Calculated properties

Calculations on Al3Ru2 (I4/mmm, tetragonal) with RPBE on rescaled r²SCAN geometries yield a bulk density of states at the Fermi level of 0.265 states/(eV atom).

Calculations on perovskite BaZrO3 with 1 In for Zr and 1 Ta for Zr in 8 formula units (lowest arrangement found, stress-free, space group P-1, pseudocubic axes a ≤ b ≤ c) with DFT-LDA (remark: the same calculation in r2SCAN+rVV10 missed its lab check; its symmetry isn't settled) yield a soft-mode frequency along a of 109 cm-1, a soft-mode frequency along b of 105 cm-1, a soft-mode frequency along c of 118 cm-1, a soft-mode share of the ionic permittivity along a of 0.56, a soft-mode share of the ionic permittivity along b of 0.12 and a soft-mode share of the ionic permittivity along c of 0.41.